Computed values

Tc2SeS3 (Imm2) by DFT (r2SCAN) → volume 18 Å³ per atom